Formula; Case; Functional; Remark; Emission width at 0 K (hole capture at charge 0) [eV]
monoclinic HfO2; P_Hf, net spin 0 μB at charge +1 and 1 μB at charge 0, in a metastable form at charge 0; DFT-r2SCAN; "one charge is never the lowest (negative U); the host also self-traps holes; such values missed their lab check"; 0.52